Simulation summary

Within HSE06, ZrSnSe2Te2 (C2/m, no. 12) (remark: doubtful: it includes the strain energy of another functional's geometry) is found to have a formation energy per atom of -0.7 eV atom⁻¹.
ScAuTe2 (R-3m) was studied in PBEsol, where its calculated band-gap energy equals 0.0 eV.
HfCl2IBr (Pc, no. 7) was studied in rVV10 (remark: doubtful), where its effective mass of electrons equals 1.95 m₀.
Within rVV10, SrPb2O2I2 (C2/m, no. 12) (+1% biaxial strain parallel to (001)) is found to have a strain energy of 1.127 meV atom⁻¹ and a mean in-plane stress σ∥ (positive = tensile) of 0.596 GPa.